Relaxed structures from a DFT study of Se on As's site at the Ga core of the 30° Shockley partial in GaAs (F-43m)

They can include metastable forms and reference structures, such as a clean host or a free molecule. Learned potentials proposed many of the starting structures, and made any amorphous part.

The defect in the perfect supercell (As287Ga288Se, charge +1), relaxed in r2SCAN:
576
Lattice="20.8284 -19.6372 0 20.8284 19.6372 0 0 0 16.0337" pbc="T T T"
As 20.83 -17.182 0.001
Ga 23.147 -16.364 0
As 16.201 -13.908 0
As 23.144 -13.91 0
Ga 18.516 -13.091 0
Ga 25.459 -13.093 0
As 11.571 -10.636 0
As 18.515 -10.637 0
As 25.457 -10.638 0
Ga 13.886 -9.818 0
Ga 20.829 -9.819 0
Ga 27.77 -9.823 0.002
As 13.886 -7.364 0
As 20.828 -7.365 0
As 27.766 -7.366 0
Ga 30.078 -6.556 0.014
Ga 9.258 -6.546 0
Ga 16.2 -6.546 0
Ga 23.14 -6.546 0
As 9.258 -4.092 0
As 16.2 -4.092 0
As 23.141 -4.092 0
As 37.03 -4.099 0.016
Ga 4.632 -3.273 0
Ga 11.572 -3.274 0
Ga 18.513 -3.274 0
Ga 25.451 -3.27 0.002
As 4.63 -0.818 0
As 11.572 -0.819 0
As 18.513 -0.819 0
As 25.452 -0.817 0.001
As 39.345 -0.815 0.002
Ga 0.007 0.003 0
Ga 6.946 -0.001 0
Ga 13.886 -0.002 0
Ga 20.826 0 0
Ga 27.762 0.007 0.004
Ga 34.722 0.012 0.014
As 6.944 2.454 0
As 13.886 2.453 0
As 20.827 2.454 0
As 27.768 2.459 0.001
As 34.715 2.461 0.001
Ga 9.258 3.27 0
Ga 16.199 3.27 0
Ga 23.14 3.274 0
Ga 30.081 3.277 0.001
Ga 37.032 3.277 0.002
As 9.257 5.726 0
As 16.2 5.726 0
As 23.141 5.728 0
As 30.085 5.73 0
Ga 11.571 6.54 0
Ga 18.514 6.542 0
Ga 25.455 6.547 0
Ga 32.399 6.548 0
As 11.57 8.998 0.002
As 18.516 8.998 0.001
As 25.457 9.001 0
Ga 13.885 9.806 -0.001
Ga 20.831 9.817 0
Ga 27.771 9.819 0
As 13.895 12.275 0.016
As 20.831 12.272 0.001
As 27.772 12.273 0
Ga 23.147 13.092 0
As 23.144 15.546 0
Ga 18.526 16.37 -0.001
Ga 32.346 -3.234 0.09
Ga 19.676 -16.361 2.005
As 19.673 -13.909 2.004
As 26.614 -13.911 2.004
Ga 15.044 -13.089 2.005
Ga 21.988 -13.091 2.004
As 15.043 -10.636 2.004
As 21.986 -10.637 2.004
As 28.926 -10.639 2.005
Ga 10.414 -9.818 2.004
Ga 17.358 -9.819 2.004
Ga 24.3 -9.82 2.004
As 10.414 -7.364 2.004
As 17.357 -7.365 2.004
As 24.298 -7.365 2.004
As 31.238 -7.37 2.011
Ga 33.546 -6.555 2.016
Ga 12.729 -6.546 2.004
Ga 19.67 -6.547 2.004
Ga 26.61 -6.547 2.006
As 5.787 -4.091 2.004
As 12.729 -4.092 2.004
As 19.671 -4.092 2.004
As 26.612 -4.092 2.003
As 33.569 -4.098 2.015
Ga 8.102 -3.273 2.004
Ga 15.043 -3.274 2.004
Ga 21.983 -3.272 2.005
Ga 28.921 -3.267 2.014
Ga 35.878 -3.258 2.017
As 1.159 -0.818 2.005
As 8.101 -0.819 2.004
As 15.043 -0.82 2.004
As 21.983 -0.818 2.005
As 28.924 -0.815 2.005
As 35.876 -0.81 2.011
Ga 3.475 0 2.004
Ga 10.416 -0.002 2.004
Ga 17.356 -0.002 2.004
Ga 24.295 0.002 2.005
Ga 31.234 0.006 2.014
Ga 38.194 0.007 2.008
As 3.473 2.454 2.004
As 10.415 2.453 2.004
As 17.356 2.453 2.004
As 24.297 2.456 2.005
As 31.243 2.457 2.003
As 38.188 2.458 2.005
Ga 5.788 3.271 2.004
Ga 12.729 3.27 2.004
Ga 19.669 3.271 2.004
Ga 26.609 3.276 2.006
Ga 33.557 3.278 2.007
As 12.728 5.726 2.005
As 19.671 5.726 2.005
As 26.612 5.729 2.005
As 33.557 5.73 2.004
Ga 8.1 6.542 2.005
Ga 15.042 6.542 2.003
Ga 21.984 6.545 2.004
Ga 28.926 6.547 2.005
As 15.043 9.001 2.005
As 21.986 9 2.005
As 28.928 9.001 2.005
Ga 10.411 9.81 2.008
Ga 17.359 9.815 2.004
Ga 24.3 9.819 2.004
As 17.36 12.272 2.007
As 24.301 12.273 2.005
Ga 19.676 13.091 2.004
Ga 26.616 13.092 2.004
As 19.671 15.546 2.005
Ga 21.989 16.366 2.003
As 20.831 -17.181 4.009
Ga 23.146 -16.364 4.008
As 16.201 -13.908 4.009
As 23.144 -13.91 4.009
Ga 18.516 -13.09 4.009
Ga 25.458 -13.093 4.009
As 11.571 -10.637 4.008
As 18.515 -10.637 4.008
As 25.456 -10.638 4.009
Ga 13.886 -9.819 4.008
Ga 20.829 -9.819 4.008
Ga 27.769 -9.821 4.01
As 13.886 -7.365 4.008
As 20.828 -7.365 4.008
As 27.768 -7.365 4.009
Ga 9.258 -6.546 4.008
Ga 16.2 -6.547 4.008
Ga 23.141 -6.546 4.009
Ga 30.078 -6.547 4.014
As 9.258 -4.092 4.009
As 16.2 -4.093 4.009
As 23.142 -4.091 4.008
As 30.083 -4.092 4.01
As 37.032 -4.091 4.012
Ga 4.631 -3.272 4.008
Ga 11.572 -3.274 4.008
Ga 18.514 -3.274 4.009
Ga 25.454 -3.271 4.009
Ga 32.391 -3.265 4.018
As 4.63 -0.818 4.008
As 11.572 -0.819 4.008
As 18.513 -0.819 4.009
As 25.454 -0.817 4.008
As 32.401 -0.814 4.011
As 39.346 -0.816 4.01
Ga 0.005 0.003 4.009
Ga 6.945 -0.001 4.008
Ga 13.886 -0.002 4.008
Ga 20.826 0 4.009
Ga 27.765 0.004 4.011
Ga 34.714 0.009 4.014
As 6.944 2.454 4.009
As 13.885 2.453 4.008
As 20.827 2.454 4.009
As 27.769 2.457 4.008
As 34.715 2.459 4.01
Ga 9.258 3.27 4.008
Ga 16.198 3.271 4.008
Ga 23.139 3.274 4.009
Ga 30.082 3.275 4.009
Ga 37.031 3.277 4.01
As 9.257 5.726 4.009
As 16.199 5.727 4.008
As 23.141 5.728 4.009
As 30.085 5.728 4.008
Ga 11.571 6.541 4.009
Ga 18.513 6.544 4.008
Ga 25.454 6.547 4.009
Ga 32.399 6.548 4.009
As 11.571 8.998 4.01
As 18.514 8.999 4.009
As 25.456 9.001 4.009
Ga 13.884 9.814 4.01
Ga 20.829 9.818 4.008
Ga 27.771 9.819 4.009
As 13.887 12.272 4.012
As 20.829 12.273 4.009
As 27.771 12.273 4.009
Ga 16.202 13.091 4.01
Ga 23.145 13.092 4.008
As 23.143 15.547 4.008
Ga 18.519 16.368 4.01
Ga 19.675 -16.362 6.013
As 19.673 -13.909 6.013
As 26.615 -13.91 6.013
Ga 15.044 -13.089 6.013
Ga 21.988 -13.091 6.013
As 15.043 -10.636 6.013
As 21.986 -10.637 6.013
As 28.927 -10.638 6.013
Ga 10.414 -9.819 6.013
Ga 17.358 -9.819 6.013
Ga 24.299 -9.819 6.013
As 10.414 -7.365 6.013
As 17.357 -7.365 6.013
As 24.298 -7.364 6.013
As 31.241 -7.366 6.013
Ga 12.729 -6.547 6.013
Ga 19.671 -6.546 6.013
Ga 26.609 -6.546 6.013
Ga 33.553 -6.547 6.013
As 5.786 -4.091 6.013
As 12.729 -4.092 6.013
As 19.672 -4.092 6.013
As 26.612 -4.091 6.013
As 33.559 -4.092 6.013
Ga 8.101 -3.273 6.013
Ga 15.043 -3.275 6.013
Ga 21.985 -3.272 6.013
Ga 28.921 -3.268 6.013
Ga 35.872 -3.267 6.013
As 1.16 -0.817 6.013
As 8.101 -0.819 6.013
As 15.043 -0.82 6.013
As 21.984 -0.818 6.013
As 28.926 -0.816 6.013
As 35.874 -0.815 6.013
Ga 3.475 0.001 6.013
Ga 10.416 -0.002 6.013
Ga 17.356 -0.001 6.013
Ga 24.296 0.002 6.013
Ga 31.236 0.006 6.013
Ga 38.19 0.005 6.013
As 3.473 2.455 6.013
As 10.415 2.453 6.013
As 17.355 2.454 6.013
As 24.298 2.456 6.013
As 31.242 2.457 6.013
As 38.188 2.457 6.013
Ga 5.788 3.272 6.013
Ga 12.729 3.269 6.013
Ga 19.669 3.272 6.013
Ga 26.61 3.276 6.013
Ga 33.556 3.278 6.013
As 12.728 5.725 6.013
As 19.67 5.727 6.013
As 26.613 5.729 6.013
As 33.557 5.73 6.013
Ga 8.1 6.543 6.013
Ga 15.042 6.543 6.013
Ga 21.983 6.546 6.013
Ga 28.927 6.546 6.013
As 15.043 8.999 6.013
As 21.985 9.001 6.013
As 28.928 8.999 6.013
Ga 10.411 9.815 6.013
Ga 17.358 9.816 6.013
Ga 24.299 9.82 6.013
As 17.358 12.273 6.013
As 24.3 12.274 6.013
Ga 19.674 13.092 6.013
Ga 26.615 13.092 6.013
As 19.674 15.546 6.013
Ga 21.989 16.366 6.013
As 20.831 -17.181 8.017
Ga 23.146 -16.364 8.017
As 16.201 -13.908 8.017
As 23.144 -13.91 8.017
Ga 18.516 -13.09 8.017
Ga 25.458 -13.093 8.017
As 11.571 -10.637 8.017
As 18.515 -10.637 8.017
As 25.456 -10.638 8.017
Ga 13.886 -9.819 8.017
Ga 20.829 -9.819 8.017
Ga 27.769 -9.821 8.016
As 13.886 -7.365 8.017
As 20.828 -7.364 8.017
As 27.768 -7.365 8.016
Ga 9.258 -6.546 8.017
Ga 16.2 -6.547 8.017
Ga 23.141 -6.546 8.017
Ga 30.078 -6.547 8.011
As 9.258 -4.092 8.017
As 16.2 -4.093 8.017
As 23.142 -4.091 8.017
As 30.083 -4.092 8.016
As 37.031 -4.091 8.014
Ga 4.631 -3.272 8.017
Ga 11.572 -3.274 8.017
Ga 18.514 -3.274 8.017
Ga 25.454 -3.271 8.016
Ga 32.391 -3.266 8.009
As 4.63 -0.818 8.017
As 11.572 -0.82 8.017
As 18.513 -0.819 8.017
As 25.454 -0.817 8.017
As 32.401 -0.815 8.015
As 39.346 -0.816 8.015
Ga 0.005 0.003 8.016
Ga 6.945 -0.001 8.017
Ga 13.886 -0.003 8.017
Ga 20.826 0 8.017
Ga 27.765 0.004 8.015
Ga 34.714 0.009 8.011
As 6.944 2.454 8.017
As 13.885 2.453 8.017
As 20.827 2.454 8.017
As 27.769 2.457 8.017
As 34.715 2.459 8.016
Ga 9.258 3.27 8.017
Ga 16.199 3.271 8.017
Ga 23.139 3.274 8.016
Ga 30.082 3.275 8.016
Ga 37.031 3.277 8.016
As 9.257 5.726 8.017
As 16.199 5.727 8.017
As 23.141 5.728 8.017
As 30.085 5.728 8.017
Ga 11.571 6.541 8.016
Ga 18.513 6.544 8.017
Ga 25.455 6.547 8.016
Ga 32.399 6.548 8.017
As 11.571 8.997 8.015
As 18.514 8.999 8.017
As 25.456 9.001 8.017
Ga 13.884 9.814 8.015
Ga 20.829 9.818 8.017
Ga 27.771 9.819 8.016
As 13.888 12.272 8.014
As 20.83 12.273 8.017
As 27.772 12.273 8.017
Ga 16.202 13.091 8.016
Ga 23.145 13.092 8.017
As 23.143 15.547 8.017
Ga 18.519 16.368 8.015
Ga 19.676 -16.362 10.02
As 19.673 -13.909 10.021
As 26.614 -13.911 10.021
Ga 15.044 -13.09 10.021
Ga 21.988 -13.091 10.021
As 15.043 -10.637 10.021
As 21.986 -10.637 10.021
As 28.926 -10.639 10.02
Ga 10.414 -9.818 10.021
Ga 17.358 -9.819 10.021
Ga 24.3 -9.819 10.021
As 10.414 -7.364 10.021
As 17.357 -7.365 10.021
As 24.298 -7.365 10.021
As 31.238 -7.37 10.014
Ga 33.546 -6.556 10.009
Ga 12.729 -6.546 10.021
Ga 19.671 -6.546 10.021
Ga 26.61 -6.547 10.019
As 5.787 -4.091 10.021
As 12.729 -4.092 10.021
As 19.671 -4.092 10.021
As 26.612 -4.092 10.022
As 33.569 -4.098 10.011
Ga 8.102 -3.273 10.021
Ga 15.043 -3.274 10.021
Ga 21.983 -3.272 10.021
Ga 28.92 -3.267 10.012
Ga 35.878 -3.258 10.009
As 1.159 -0.818 10.021
As 8.101 -0.819 10.021
As 15.043 -0.82 10.021
As 21.983 -0.818 10.021
As 28.924 -0.815 10.021
As 35.876 -0.81 10.015
Ga 3.475 0 10.021
Ga 10.416 -0.002 10.021
Ga 17.356 -0.002 10.021
Ga 24.295 0.002 10.02
Ga 31.234 0.006 10.012
Ga 38.194 0.007 10.018
As 3.473 2.454 10.021
As 10.415 2.453 10.021
As 17.356 2.453 10.021
As 24.297 2.456 10.021
As 31.243 2.457 10.022
As 38.188 2.458 10.02
Ga 5.788 3.271 10.021
Ga 12.729 3.269 10.021
Ga 19.669 3.271 10.021
Ga 26.609 3.276 10.02
Ga 33.556 3.278 10.018
As 12.728 5.726 10.021
As 19.671 5.726 10.021
As 26.612 5.729 10.021
As 33.557 5.73 10.021
Ga 8.1 6.542 10.02
Ga 15.042 6.543 10.022
Ga 21.984 6.545 10.021
Ga 28.926 6.547 10.021
As 15.043 9.001 10.02
As 21.986 9 10.021
As 28.928 9.001 10.021
Ga 10.411 9.809 10.017
Ga 17.359 9.815 10.021
Ga 24.3 9.819 10.021
As 17.36 12.272 10.018
As 24.301 12.273 10.021
Ga 19.676 13.091 10.021
Ga 26.616 13.092 10.021
As 19.671 15.546 10.02
Ga 21.989 16.366 10.022
Ga 32.346 -3.234 11.935
As 20.83 -17.182 12.025
Ga 23.147 -16.364 12.025
As 16.201 -13.908 12.025
As 23.144 -13.91 12.025
Ga 18.517 -13.091 12.025
Ga 25.459 -13.093 12.025
As 11.571 -10.636 12.025
As 18.515 -10.637 12.025
As 25.457 -10.638 12.025
Ga 13.886 -9.818 12.025
Ga 20.829 -9.819 12.025
Ga 27.77 -9.823 12.024
As 13.886 -7.364 12.025
As 20.828 -7.365 12.025
As 27.766 -7.366 12.025
Ga 30.078 -6.556 12.011
Ga 9.258 -6.546 12.025
Ga 16.2 -6.546 12.025
Ga 23.14 -6.546 12.025
As 9.258 -4.092 12.025
As 16.2 -4.092 12.025
As 23.14 -4.092 12.025
As 30.07 -4.099 12.032
As 37.03 -4.099 12.01
Ga 4.632 -3.273 12.025
Ga 11.572 -3.274 12.025
Ga 18.513 -3.274 12.025
Ga 25.451 -3.27 12.024
As 4.63 -0.818 12.025
As 11.572 -0.819 12.025
As 18.513 -0.819 12.025
As 25.452 -0.817 12.025
As 32.403 -0.799 12.032
As 39.345 -0.815 12.023
Ga 0.007 0.003 12.025
Ga 6.945 -0.001 12.025
Ga 13.886 -0.002 12.025
Ga 20.826 0 12.025
Ga 27.761 0.007 12.022
Ga 34.722 0.013 12.012
As 6.944 2.454 12.025
As 13.886 2.453 12.025
As 20.827 2.454 12.025
As 27.768 2.458 12.025
As 34.715 2.461 12.025
Ga 9.258 3.27 12.025
Ga 16.199 3.27 12.025
Ga 23.14 3.274 12.025
Ga 30.081 3.277 12.024
Ga 37.032 3.278 12.023
As 9.257 5.726 12.025
As 16.2 5.726 12.025
As 23.141 5.728 12.025
As 30.085 5.729 12.025
Ga 11.571 6.539 12.025
Ga 18.514 6.542 12.025
Ga 25.455 6.547 12.025
Ga 32.399 6.548 12.025
As 11.57 8.998 12.023
As 18.516 8.998 12.024
As 25.456 9.001 12.025
Ga 13.885 9.806 12.026
Ga 20.831 9.817 12.025
Ga 27.771 9.819 12.025
As 13.895 12.275 12.009
As 20.832 12.272 12.024
As 27.772 12.273 12.025
Ga 16.216 13.082 12.028
Ga 23.147 13.092 12.025
As 23.144 15.546 12.025
Ga 18.526 16.37 12.026
Ga 19.676 -16.364 14.03
As 19.672 -13.911 14.03
As 26.616 -13.91 14.03
Ga 15.044 -13.089 14.03
Ga 21.987 -13.093 14.03
As 15.043 -10.636 14.03
As 21.986 -10.638 14.03
As 28.928 -10.636 14.03
Ga 10.414 -9.818 14.03
Ga 17.358 -9.819 14.03
Ga 24.299 -9.82 14.03
As 10.414 -7.364 14.029
As 17.357 -7.365 14.029
As 24.298 -7.365 14.03
As 31.224 -7.362 14.03
Ga 33.556 -6.656 14.03
Ga 12.729 -6.546 14.03
Ga 19.67 -6.547 14.03
Ga 26.61 -6.546 14.03
As 5.787 -4.092 14.029
As 12.729 -4.092 14.029
As 19.671 -4.092 14.03
As 26.608 -4.092 14.03
Se 33.555 -4.089 14.03
Ga 8.102 -3.274 14.03
Ga 15.043 -3.274 14.03
Ga 21.983 -3.273 14.03
Ga 28.911 -3.259 14.03
Ga 35.973 -3.234 14.03
As 1.16 -0.817 14.029
As 8.101 -0.819 14.029
As 15.043 -0.819 14.029
As 21.983 -0.818 14.03
As 28.919 -0.811 14.03
As 35.864 -0.799 14.03
Ga 3.476 0.001 14.03
Ga 10.416 -0.002 14.03
Ga 17.356 -0.001 14.03
Ga 24.295 0.002 14.03
Ga 31.224 0.012 14.03
Ga 38.199 0.005 14.03
As 3.474 2.455 14.03
As 10.415 2.453 14.029
As 17.356 2.454 14.029
As 24.297 2.456 14.03
As 31.241 2.461 14.03
As 38.185 2.457 14.029
Ga 5.789 3.272 14.03
Ga 12.729 3.269 14.03
Ga 19.67 3.271 14.03
Ga 26.609 3.276 14.03
Ga 33.557 3.278 14.03
As 12.728 5.726 14.029
As 19.671 5.726 14.029
As 26.613 5.729 14.029
As 33.557 5.73 14.029
Ga 8.102 6.543 14.03
Ga 15.042 6.54 14.029
Ga 21.985 6.545 14.03
Ga 28.926 6.548 14.03
As 15.045 8.998 14.03
As 21.986 9 14.029
As 28.928 9.001 14.029
Ga 10.415 9.806 14.03
Ga 17.362 9.81 14.03
Ga 24.301 9.819 14.03
As 17.366 12.268 14.03
As 24.301 12.273 14.03
Ga 19.682 13.09 14.029
Ga 26.616 13.091 14.03
As 19.675 15.545 14.03
Ga 21.992 16.366 14.029
As 30.07 -4.099 16.027
As 32.403 -0.8 16.028
Ga 16.216 13.082 16.032
